Calculated properties

At the DFT-HSE06 level, Si(111) with an overlayer of Cl shows an ionization potential (IP) of 6.19 eV and an electron affinity χ of 5.06 eV.